* amorphous TiO2 surface bearing 4.1 OH groups per nm², reaction O-H* + MoO2Cl2 → O-MoO2Cl* + HCl at a full inhibitor layer of acetic acid (bound by AcOH + OH* → C2H3O2* + H2O; 4.1 per nm²), less one molecule per cell,, 1.46 nm² cell, gas at 10 Pa: transition-state theory on rev-vdW-DF2//r²SCAN+rVV10 (remark: not checked against measurements; one patch of a glass that a learned potential made; with estimated vibrations) Arrhenius activation energy for reaction from the adsorbed state (400 °C) 0.62 eV, log10[k(400 °C)/s⁻¹] for the adsorbed precursor state reacting 8.6, log10 of the backward rate constant (s⁻¹) at 400 °C 9.2, log10 of the reaction probability per surface collision at 400 °C -3.7
* a shorted capacitor of polar (Pca21) ZrO2 (001) between Re(0001) electrodes, 8 cation planes thick, hcp Re strained to fit the film, abrupt single-domain model, polarization counted from cubic fluorite: r²SCAN+rVV10 (remark: not checked against measurements) average out-of-plane polar cation–anion displacement in the bulk 0.29 Å
* aluminum nitride, (V_Al–V_N) defect complex, charge +1, spin 1/2, about C1 symmetry, nucleus: Al with 4 N at 1.86 to 1.89 Å, 1.86 Å from the atom with the most spin: r²SCAN on HSE06 geometries (remark: the isotropic part lacks core polarization) ²⁷Al Fermi contact coupling A_iso -28.8 MHz, ²⁷Al anisotropic hyperfine constant b (A∥ = a + 2b) 1.16 MHz
* a-In-Ga-O (cation ratio In:Ga = 2:1), In atom (neighbours O at 2.02, 2.03, 2.11, 2.36 and 2.51 Å; nearest metal Ga at 3.18 Å; 2.6 Å from the defect) at an O vacancy (charge +1; the missing O was bonded to 1 In and 2 Ga; nearest metals Ga at 2.1 Å, Ga at 2.5 Å, In at 2.6 Å, In at 3.3 Å and Ga at 3.3 Å): r²SCAN (remark: a learned potential made the glass; it may ionize in a larger cell; this form is never the stable one in HSE06) atomic s spin population ρ_s in the PAW sphere 0.006 electrons, atomic p spin population (PAW sphere) 0.001 electrons, d-projected spin population within the atomic PAW sphere 0.000 electrons
* clean Rh(111), reaction BuSH → SBu* + H* (by S-H scission; BuSH = butanethiol), 0.99 nm² cell: rev-vdW-DF2//r²SCAN+rVV10 (remark: r2SCAN+rVV10 missed its lab check on barriers; its electronic state is in doubt; r2SCAN+rVV10's magnetism here may be an artefact) activation energy from the adsorbed state 0.17 eV, apparent barrier (transition state vs. separated reactants) -1.48 eV
* adsorbate-free CoSi2(111) cut to expose an intact Si-Co-Si sandwich layer, Al atom (bonded to 3 C, and to Si and Co of the surface) of intact adsorbed AlEt3, coverage 0.91 per nm²: PBEsol ΔSCF on r²SCAN+rVV10 geometries (remark: its lab check passed, but had no case like this; its calibration, in a metal, may not carry over; at best metastable, as a reacted form is lower) Al 2p3/2 core-electron binding energy (CEBE) from E_F on a scale anchored to one measured line 72.51 eV
* In-Ga-Zn oxide (amorphous, 2:1:3 metal atomic ratio), O atom (bonded to 3 In and 1 Ga; to 2 In and 1 Ga without the defect; 3.35 Å from the defect) at an O vacancy (charge 0; the missing O was bonded to 1 In, 1 Ga and 2 Zn; nearest metals Zn at 1.7 Å, In at 1.7 Å, Ga at 2.0 Å, Zn at 2.4 Å and Zn at 3.5 Å): LAK on r²SCAN geometries (remark: such values missed their lab check; a learned potential made the glass; it may ionize in a larger cell; includes a lasting rearrangement of the glass) ¹⁷O C_Q -2.66 MHz
* a-In-Ga-O (cation ratio In:Ga = 1:1), In atom (bonded to 6 O; 3.68 Å from the defect) at interstitial H (charge +1; as a hydroxyl; nearest metals Ga at 2.4 Å, In at 2.7 Å, In at 2.8 Å, Ga at 3.1 Å and Ga at 3.3 Å): r²SCAN (remark: not checked against measurements; a learned potential made the glass; without the cell's charged background, about 0.2 eV higher per unit of positive charge; with the core hole its sign may differ) In 1s XPS binding energy shift (initial-state approximation) referenced to the mean of all In sites in the defect-free film -0.33 eV, In 1s binding energy shift in the initial-state approximation, relative to the same atom without the defect -0.05 eV
* amorphous InGaZnO4 bearing 6.9 OH groups per square nanometer, surface Zn atom (bonded to 4 O; 1.1 Å below the adsorbate-free surface's top heavy atom) beside intact adsorbed TiCl4, coverage 0.86 per nm²: PBEsol ΔSCF on r²SCAN+rVV10 geometries (remark: its lab check passed, but had no case like this; one small patch, and a learned potential made the glass; the surface is metastable, as it has a lower form; its calibration, in a metal, may not carry over; a bond of the surface opens) BE(Zn 2p3/2) relative to E_vac of the surface prior to adsorption (single-line experimental calibration) 1026.64 eV
* the gas-phase reaction InMe2(nBu) → InHMe2 + C4H8, C4H8: 1-butene: CCSD(T)//PBE0-D3(BJ) (remark: not checked against measurements) ΔH‡ (298 K), one step 141.7 kJ/mol
* low quartz (silica), Au_i defect, charge +2, spin 1/2, about C2 symmetry, nucleus: O with 2 Si at 1.62 to 1.66 Å, 2.58 Å from the atom with the most spin, mean of 2 alike: PBEsol on HSE06 geometries a_iso(¹⁷O) -21.6 MHz, ¹⁷O axial hyperfine parameter b with A∥ = a + 2b -6.99 MHz, ¹⁷O C_Q -4.75 MHz, integrated spin magnetization in the atom's Voronoi volume 0.043 electrons
* I atom transfer from adsorbed SiI2OH to the Si-terminated (112) surface of tetragonal WSi2, leaving SiIOH*: harmonic transition-state theory on RPBE//rev-vdW-DF2 (remark: the saddle has no imaginary mode on a rigid slab) log₁₀ of the forward rate constant k_f (s⁻¹) at 200 °C 12.1, log₁₀ of the forward rate constant k_f (s⁻¹) at 300 °C 12.2, log₁₀ of the forward rate constant k_f (s⁻¹) at 400 °C 12.2, log10 of the reverse rate constant in s⁻¹ at 300 °C, per site at unit coverages 8.1
* GaF3 + Si2H6 → Ga(SiH3)F2 + SiH3F (silylation, gas phase): ωB97M-V//ωB97X-D3(BJ) (remark: not checked against measurements) enthalpy barrier at 298 K with respect to the free reactants on the singlet potential energy surface 31.6 kJ/mol
* bare Ru(0001), reaction Si(nPr)(OMe)3 → C6H15O3Si* + H* (by C-H scission; Si(nPr)(OMe)3 = trimethoxy(propyl)silane), 1.01 nm² cell, gas at 10 Pa: transition-state theory on rev-vdW-DF2//r²SCAN+rVV10 (remark: this method missed its lab check on sticking probabilities; assumes that the H is carried off; with estimated vibrations) log10 of the net rate per site in s⁻¹ at 150 °C, ignoring competing reactions 4.3, log10 of the net rate per site in s⁻¹ at 250 °C, ignoring competing reactions 4.1, log10 of the net rate per site in s⁻¹ at 350 °C, ignoring competing reactions 3.0, log10 of the net rate per site in s⁻¹ at 450 °C, ignoring competing reactions 2.0
* amorphous Al2O3 bearing 7.2 OH groups per square nanometer, F atom (bonded to Al of the surface) of reacted F2 (split into 2 × F (on Al)), coverage 0.90 per nm²: r²SCAN ΔSCF on r²SCAN+rVV10 geometries (remark: its lab check passed, but had no case like this; one small patch, and a learned potential made the glass; the surface is metastable, as it has a lower form; other products may be lower) BE(F 1s) relative to E_vac of the surface prior to adsorption (single-line experimental calibration) 690.39 eV
* gaseous NHMe, name: methylaminyl radical: B2GP-PLYP-D3(BJ)//ωB97X-D3(BJ) adiabatic EA 0.36 eV
* bare NiAl(110), Cl atom (bonded to Si) of intact adsorbed SiH3Cl, coverage 1.08 per nm²: r²SCAN on r²SCAN+rVV10 geometries (remark: partly dissociated, with a bond stretched by over 18%; at best metastable, as a reacted form is lower) Q_Bader of Cl (ground state) -0.77 e, net Bader charge of the core-ionized chlorine atom, core-hole charge included -0.08 e, core-hole-induced increase in the adsorbate's Bader electron count (overestimates CT) 0.67
* the gas-phase dissociation WOBr3 → WOBr2 + Br: ωB97M-V//ωB97X-D3(BJ) (remark: not checked against measurements; a ground state's spin is unsure) bond dissociation energy at 0 K 3.05 eV
* formation of Ir* and Cl* from IrCl* on the Ir(111) surface with I preadsorbed at an areal density of 5.8 nm⁻², 1.03 nm² cell: r²SCAN+rVV10//rev-vdW-DF2 (remark: this method puts whole depositions too far uphill) ΔE of reaction with adsorbates at infinite separation -0.33 eV
* Si-doped polar orthorhombic (Pca2_1) ZrO2 with Si on 6.25% of the cation sites and uncompensated vacancies on 3.12% of the O sites, stress-free, one quasi-random Zr30Si2O62 cell, uniform polarization reversal with oxygen crossing the cation planes, through Pbcm: HSE06 on r²SCAN+rVV10 geometries theoretical VBM–CBM gap (at the transition state) 1.87 eV
* amorphous In-Zn oxide (In:Zn = 1:3), O atom (bonded to 1 In and 3 Zn; 2.94 Å from the defect) at an O vacancy holding one H (charge +1; as H on metal; the missing O was bonded to 2 In and 2 Zn; nearest metals Zn at 1.8 Å, Zn at 2.3 Å, In at 2.5 Å, In at 2.6 Å and Zn at 2.8 Å): HSE06 on r²SCAN geometries (remark: such values missed their lab check; a learned potential made the glass) ¹⁷O C_Q -2.46 MHz
* the aqueous conversion of [Cr(OH)(H2O)4]⁺ (square pyramidal, quintet) to [Cr(OH)(H2O)3]⁺ (square planar, quintet), balanced by liquid water: r²SCAN-D4/SMD//B3LYP-D4 with no outer waters (remark: not checked against measurements) standard-state Gibbs free energy change (25 °C) 4.8 kJ/mol
* rutile-structured SnO2(110) after surface fluorination to 9.3 F/nm², reaction Sn* + 4 F* + 3 HCl(g) → Sn vacancy + SnFCl3(g) + 3 HF(g) at a top Sn atom (originally bonded to 5 O and 1 F), 1.29 nm² cell: HSE06-D3(BJ)//r²SCAN+rVV10 (remark: r2SCAN+rVV10 missed its lab check on which materials etch; sensitive to the slab's thickness) overall ΔE per removed atom 4.33 eV
* SiHN(CH3)2/Mo3Si(110) (Si-terminated): rev-vdW-DF2 (remark: this method missed its lab check; some starts fell apart, so it may be short-lived) formation energy relative to CH4(g), NH3(g), SiH4(g) and H2(g) 0.13 eV